Calculated properties

monoclinic LaIrO4 (P21/c, monoclinic)
functional: r²SCAN
volume: 13.3 Å³ per atom

trigonal RbMnIO6 (P312, trigonal)
functional: r²SCAN+U
remark: the magnetic order is undecided
largest atomic moment: 2.63 μB
magnetisation: 0.25 T
lead of parallel spins over the best other order: 0.0 meV per magnetic atom